Calculated properties

InBiS2 (#12) by SevenNet-l3i5 (machine-learned potential) -> modulus of rigidity (Hill average) 12.48 GPa, Young's modulus (Voigt–Reuss–Hill average) 34.59 GPa, Hill-averaged Poisson ratio 0.386, polycrystalline longitudinal sound velocity 3.327 km s⁻¹, transverse acoustic velocity vT in polycrystalline form 1.435 km s⁻¹, Debye temperature ΘD from the average sound velocity 161.7 K
Cd4Br5Cl3 (Pm) by PET-OMAD-S+D3(BJ) (machine-learned potential) -> bulk modulus 25 GPa
InBiO2 (#194) by DFT (PBEsol) -> wavenumber of the lowest-lying optical phonon at the Brillouin zone centre (negative if imaginary) 33.50 cm-1
Hf2Ti2CN3 (#156) by SevenNet-l3i5 (machine-learned potential) -> atomic volume 11.0 Å³/atom
BaPbSnO4 (#63) by HSE06 hybrid DFT -> atomic volume 15.7 Å³/atom
InGaAl2N4 (C2/m) by HSE06 hybrid DFT -> calculated direct band gap 3.472 eV
RuPtGa2 (#123) by DFT (PBEsol) -> density of states within about 0.2 eV of the Fermi energy 0.299 states/eV per atom, modulus of rigidity (Hill average) 71.11 GPa, Young's modulus (Voigt–Reuss–Hill average) 192.2 GPa, stiffness matrix element C11 306.5 GPa, stiffness matrix element C12 158.7 GPa, stiffness matrix element C13 184.6 GPa
Mg7Se6Te (R3m) by r2SCAN meta-GGA -> hole conductivity effective mass (directional harmonic mean) 0.534 m₀